DFT results

At the transition-state theory on rev-vdW-DF2//r2SCAN+rVV10 level, (cyclopentadienyl)tris(dimethylamido)hafnium adsorbed on a full inhibitor layer of butylamine (bound by BuNH2 → C4H10N* + ½ H2; 6.1 per nm²) on bare Cu(111) (1.48 nm² cell, gas at 10 Pa) (remark: not checked against measurements; with estimated vibrations) shows a log10(θ) at adsorption-desorption equilibrium for the intact molecule, 250 °C, reactions ignored of -12.0.
According to transition-state theory on r2SCAN+rVV10, H2 adsorbed on TiN(111), with a full layer of O in the places of the next N, and H on one O in three, carrying the product of Mo(CO)6 → Mo(CO)5* + CO (0.93 nm² surface unit cell, gas-phase pressure of 10 Pa) (remark: not checked against measurements; the precursor's own reaction is doubtful) has a log10(θ) at adsorption-desorption equilibrium for the intact molecule, 250 °C, reactions ignored of -7.8.
At the transition-state theory on optB88-vdW//r2SCAN+rVV10 level, NH3 adsorbed on a full inhibitor layer of bis(dimethylamino)dimethylsilane (bound by SiMe2(NMe2)2 → SiC6H17N2* + ½ H2; 1.9 per nm²) on bare Ru(0001) (1.57 nm² cell, gas at 10 Pa) (remark: r2SCAN+rVV10 missed its lab check on layers' densities and losses; the reference surface relaxed to a lower form) shows a log10(θ) at adsorption-desorption equilibrium for the intact molecule, 250 °C, reactions ignored of -8.3.
At the transition-state theory on optB88-vdW//r2SCAN+rVV10 level, MoO2Cl2 adsorbed on a full inhibitor layer of aniline (bound by aniline → aniline*; 1.8 per nm²), less one molecule per cell, on clean (111) facet of Pt (1.67 nm² surface unit cell, gas-phase pressure of 10 Pa) (remark: not checked against measurements; with estimated vibrations) shows a log10(θ) at adsorption-desorption equilibrium for the intact molecule, 400 °C, reactions ignored of -0.8.
At the transition-state theory on r2SCAN+rVV10 level, Si3H8 adsorbed on dried amorphous SiO2, with strained, exposed Si and 1.4 free OH per nm² (1.45 nm² cell, gas at 10 Pa) (remark: not checked against measurements; one patch of a glass that a learned potential made; the slab has a lower form) shows a log10(θ) at adsorption-desorption equilibrium for the intact molecule, 250 °C, reactions ignored of -8.4.
At the transition-state theory on r2SCAN+rVV10 level, tricarbonyl(trimethylenemethane)ruthenium adsorbed on a full inhibitor layer of acetic acid (bound by AcOH + OH* → C2H3O2* + H2O; 4.1 per nm²) on amorphous MoO3 with 4.1 OH per nm² (a model of molybdenum's native oxide) (1.46 nm² cell, gas at 10 Pa) (remark: not checked against measurements; a structure isn't fully relaxed; one patch of a glass that a learned potential made; the reference layer relaxed to a lower form; with estimated vibrations) shows a log10(θ) at adsorption-desorption equilibrium for the intact molecule, 250 °C, reactions ignored of -8.6.
At the transition-state theory on rev-vdW-DF2//r2SCAN+rVV10 level, MoO2Cl2 adsorbed on a full inhibitor layer of acetic acid (bound by AcOH → C2H3O2* + ½ H2; 7.4 per nm²), less one molecule per cell, on clean (110) facet of W (1.48 nm² surface unit cell, gas-phase pressure of 10 Pa) (remark: not checked against measurements; the inhibitors move aside, over an unknown barrier; with estimated vibrations) shows a log10(θ) at adsorption-desorption equilibrium for the intact molecule, 400 °C, reactions ignored of -7.7.
At the transition-state theory on optB88-vdW//r2SCAN+rVV10 level, HfCl4 adsorbed on (2×1)-reconstructed Si0.5Ge0.5(100) with each dimer atom capped by one H (1.22 nm² surface unit cell, gas-phase pressure of 10 Pa) (remark: not checked against measurements; one random arrangement of the alloy) shows a log10(θ) at adsorption-desorption equilibrium for the intact molecule, 250 °C, reactions ignored of -7.3.
At the transition-state theory on HSE06-D3(BJ)//r2SCAN+rVV10 level, GeCl4 adsorbed on amorphous Si2N2O substrate exposing 1.7 NH2, 3.4 OH and 3.4 NH sites per square nanometer (1.18 nm² surface unit cell, gas-phase pressure of 10 Pa) (remark: not checked against measurements; includes a surface proton's move; one patch of a glass that a learned potential made; the slab has a lower form) shows a log10(θ) at adsorption-desorption equilibrium for the intact molecule, 250 °C, reactions ignored of -6.6.
According to transition-state theory on rev-vdW-DF2//r2SCAN+rVV10, MoO2Br2 adsorbed on hydroxylated m-ZrO2(-111) surface (4.5 bridging OH/nm²) (1.33 nm² surface unit cell, gas-phase pressure of 10 Pa) (remark: not checked against measurements; includes a rearrangement of the surface; the adsorbed molecule has a nearly broken bond) has a log10(θ) at adsorption-desorption equilibrium for the intact molecule, 250 °C, reactions ignored of 0.0.
At the transition-state theory on ωB97M-V//r2SCAN+rVV10 level, bis(tert-butylimido)bis(dimethylamido)molybdenum adsorbed on AlN(0001) with 3/4 ML NH2 and 1/4 ML NH3 on the top-layer Al atoms (1.00 nm² surface unit cell, gas-phase pressure of 10 Pa) (remark: not checked against measurements; crowded by its periodic images; the polar slab has an unscreened field) shows a log10(θ) at adsorption-desorption equilibrium for the intact molecule, 250 °C, reactions ignored of -5.3.
According to transition-state theory on HSE06-D3(BJ)//r2SCAN+rVV10, tetrakis(dimethylamido)hafnium adsorbed on a full inhibitor layer of methanesulfonic acid (bound by MeSO3H + OH* → CH3SO3* + H2O; 4.2 per nm²), less one molecule per cell, on amorphous HfO2 with 6.7 OH per 100 Å² of surface (1.19 nm² surface unit cell, gas-phase pressure of 10 Pa) (remark: not checked against measurements; one patch of a glass that a learned potential made; the reference layer relaxed to a lower form; with estimated vibrations) has a log10(θ) at adsorption-desorption equilibrium for the intact molecule, 250 °C, reactions ignored of -6.2.
At the transition-state theory on optB88-vdW//r2SCAN+rVV10 level, Mo(CO)6 adsorbed on OH-covered Cu2O(100) (5.6 bridging OH per nm²), a model for native Cu oxide (1.43 nm² surface unit cell, gas-phase pressure of 10 Pa) (remark: not checked against measurements) shows a log10(θ) at adsorption-desorption equilibrium for the intact molecule, 250 °C, reactions ignored of -8.1.
According to transition-state theory on ωB97M-V//r2SCAN+rVV10, tetrakis(dimethylamido)hafnium adsorbed on a full inhibitor layer of pivalic acid (bound by tBuCOOH + NH2* → C5H9O2* + NH3; 3.4 per nm²), less one molecule per cell, on amorphous Si3N4 surface with 4.3 NH2 nm⁻² and 4.3 NH nm⁻² (1.16 nm² surface unit cell, gas-phase pressure of 10 Pa) (remark: not checked against measurements; one patch of a glass that a learned potential made; the slab has a lower form; with estimated vibrations) has a log10(θ) at adsorption-desorption equilibrium for the intact molecule, 250 °C, reactions ignored of -8.0.
According to transition-state theory on HSE06-D3(BJ)//r2SCAN+rVV10, methylsilane adsorbed on 2×1-reconstructed Si(100) with both atoms of each dimer terminated by one H apiece (1.18 nm² surface unit cell, gas-phase pressure of 10 Pa) (remark: not checked against measurements) has a log10(θ) at adsorption-desorption equilibrium for the intact molecule, 250 °C, reactions ignored of -8.1.
According to transition-state theory on optB88-vdW//r2SCAN+rVV10, (2,4-dimethylpentadienyl)(ethylcyclopentadienyl)ruthenium adsorbed on amorphous Al2O3 with 7.2 OH per 100 Å² of surface (1.11 nm² surface unit cell, gas-phase pressure of 10 Pa) (remark: not checked against measurements; one patch of a glass that a learned potential made; the slab has a lower form) has a log10(θ) at adsorption-desorption equilibrium for the intact molecule, 250 °C, reactions ignored of -1.5.
According to transition-state theory on HSE06-D3(BJ)//r2SCAN+rVV10, bis(ethylcyclopentadienyl)ruthenium adsorbed on a full inhibitor layer of aniline (bound by aniline + OH* → C6H6N* + H2O; 2.7 per nm²), less one molecule per cell, on amorphous TiO2 with 4.1 OH per 100 Å² of surface (1.46 nm² surface unit cell, gas-phase pressure of 10 Pa) (remark: not checked against measurements; one patch of a glass that a learned potential made; with estimated vibrations) has a log10(θ) at adsorption-desorption equilibrium for the intact molecule, 250 °C, reactions ignored of -2.9.
According to transition-state theory on rev-vdW-DF2//r2SCAN+rVV10, HfCl4 adsorbed on a full inhibitor layer of aniline (bound by aniline + OH* → C6H6N* + H2O; 3.8 per nm²) on model Ru native oxide: disordered RuO2 overlayer on Ru(0001), 3.8 OH per nm² (1.57 nm² surface unit cell, gas-phase pressure of 10 Pa) (remark: not checked against measurements; its electronic state is in doubt; one patch of a glass that a learned potential made; with estimated vibrations) has a log10(θ) at adsorption-desorption equilibrium for the intact molecule, 250 °C, reactions ignored of -12.0.